Computed values

[CHGNet 0.3.0 (machine-learned potential)] MnSb2 (Pa-3), (111) surface, 3.7 Å film: surface energy σ = 0.37 J/m^2
[HSE] Ba2Ag2Sn, (010) film, about 13 Å thick (on the ordered crystal's own axes), with Cu for the outermost Ag (remark: doubtful: this k-mesh is coarse for a metal): workfunction = 2.80 eV
[r²SCAN] hexagonal Ti3GeN2 (P63/mmc, hexagonal), arsenic dopant on a nitrogen site, 1 out of 16: density of states within about 0.4 eV of the Fermi energy = 0.468 states/eV per atom
[GGA-PBEsol] ThPo2Br2 (C2/m): V/N = 34.8 Å³/atom
[optB88-vdW] trigonal SnPt3Se8 (P-3m1, trigonal), neutral platinum on the selenium site (site 1 of 4), periodic cell with 36 atoms: density of states within about 0.4 eV of the Fermi energy = 0.136 states/eV per atom
[HSE] tetragonal BaPd3Ga4 (P4/mmm, tetragonal): B_0 = 70 GPa
[optB88-vdW] tetragonal Ti2MoBi (P4/mmm, tetragonal): density of states within about 0.4 eV of the Fermi energy = 0.775 states/eV per atom
[PET-OMat-S (machine-learned potential)] orthorhombic SrPdIn4 (Cmcm, orthorhombic): enthalpy of formation = -0.47 eV/atom
[GGA-PBEsol] (001)-oriented orthorhombic TiNiAl2 surface (Cmcm, orthorhombic), slab thickness = 12.5 Å: density of states within about 0.2 eV of the Fermi energy = 0.798 states/eV per atom
[GGA-PBEsol] Pb2SeTe (P4/nmm), (110) surface, 9.4 Å film: VBM depth below vacuum = 4.44 eV
[r²SCAN] hexagonal YbHg2 (P6/mmm, hexagonal) (remark: doubtful): density of states within about 0.2 eV of the Fermi energy = 1.815 states/eV per atom, average Fermi velocity = 1.771 10⁵ m/s
[HSE] trigonal In2Al4N3P3 (P3m1, trigonal), neutral aluminum-site vacancy (site 3 of 4), pure-element reservoirs, 48-atom supercell (remark: doubtful: it includes the strain energy of another functional's geometry): formation enthalpy = 5.65 eV
[MACE-MPA-0 (machine-learned potential)] tetragonal Cs2CuAuCl6 (I4/mmm, tetragonal) (remark: without LO-TO splitting): maximum zone-center phonon frequency (no LO-TO splitting) = 381 cm^-1
[HSE] monoclinic SrAgZn2In (C2, monoclinic): density of states within about 0.4 eV of the Fermi energy = 0.442 states/eV per atom
[r²SCAN] ilmenite NiTiO3 (R-3), Cd substituting for Ni, 1 in 8 (remark: not the ground state): net spin magnetization integrated over the cell = 14 μ_B, largest on-site spin moment = 1.664 μ_B
[v2-sregTM] cubic PtAg3 (Pm-3m, cubic): density of states within about 0.4 eV of the Fermi energy = 0.324 states/eV per atom
[r²SCAN] (100)-oriented tetragonal TaRhNiZn surface (I-4m2, tetragonal), slab thickness = 7.7 Å: surface energy σ = 2.40 J/m^2
[GGA-PBEsol] (001)-oriented orthorhombic Pd6AuIn5 surface (Immm, orthorhombic), slab thickness = 13.6 Å: density of states within about 0.2 eV of the Fermi energy = 0.429 states/eV per atom
[vdW-DF3-opt2] (100)-oriented tetragonal TiNbSb surface (I4mm, tetragonal), slab thickness = 3.5 Å (remark: doubtful: it includes the strain energy of another functional's geometry): surface energy σ = 1.85 J/m^2
[MACE-MPA-0+D3(BJ) (machine-learned potential)] orthorhombic Ga6P2As3Sb (Pmm2, orthorhombic), neutral interstitial arsenic, pure-element reservoirs, 24-atom supercell: formation enthalpy = 2.30 eV
[r²SCAN] (11-20)-oriented rhombohedral KIrS2 surface (R-3m, rhombohedral), slab thickness = 9.3 Å: VBM depth below vacuum = 3.58 eV
[LDA] tetragonal NpCuPO (P4/nmm, tetragonal), neutral copper on the phosphorus site, periodic cell with 32 atoms: density of states within about 0.4 eV of the Fermi energy = 1.290 states/eV per atom, spin polarisation near the Fermi level = 88.28 %, net spin magnetization integrated over the cell = 25.75 μ_B, largest on-site spin moment = 2.695 μ_B
[r²SCAN+rVV10] trigonal W2Mo5CrN8 (P3m1, trigonal): enthalpy of formation = -0.51 eV/atom
[vdW-DF3-opt1] Y5Rh2Ag (Fmmm), Mg substituting for Ag, 1 in 4: density of states within about 0.4 eV of the Fermi energy = 0.958 states/eV per atom
[MS1] V3B2 (P4/mbm), Pb substituting for V (6-fold site), 1 in 18 (remark: doubtful: it includes the strain energy of another functional's geometry): substitution energy E_sub = 6.67 eV
[r²SCAN] rhombohedral CoNi2CuAl4 (R-3m, rhombohedral), iron dopant on a nickel site, 1 out of 8: a-axis lattice constant = 4.055 angstrom, lattice parameter c = 19.97 angstrom, average bond length at the dopant site (14 nearest neighbors) = 2.635 angstrom, relative variation of the volume per atom = -0.157 %
[r²SCAN] (10-10)-oriented hexagonal Y6RuSb2 surface (P-62m, hexagonal), slab thickness = 7.0 Å: average distance from each atom to its closest neighbor = 2.956 angstrom, slab thickness between the outermost nuclei = 5.343 angstrom, separation of the closest pair of atoms = 2.845 angstrom
[r²SCAN] tetragonal Ba5GaSi2 (I4/mcm, tetragonal), neutral interstitial silicon, periodic cell with 32 atoms: maximum atomic displacement in the host lattice = 1.218 angstrom
[r²SCAN] YbBi2O4I (P4/mmm), neutral O vacancy, 32-atom cell: mean radial shift ⟨Δr⟩ of the defect's first neighbours (negative if inward) = 0.171 angstrom, maximum atomic displacement in the host lattice = 0.203 angstrom
[GGA-PBEsol] PbZrF6, (110) film, about 9 Å thick, with Cl for the outermost F: CBM depth below vacuum = 3.62 eV
[LDA] orthorhombic Bi2TiO5 (Cmc21, orthorhombic), phosphorus dopant on an oxygen site (1-fold site), 1 out of 20: net spin magnetization integrated over the cell = 1 μ_B, largest on-site spin moment = 0.310 μ_B
[vdW-DF3-opt1] (11-20)-oriented trigonal MgScCu2Ga2 surface (P-3m1, trigonal), slab thickness = 4.2 Å: workfunction = 4.39 eV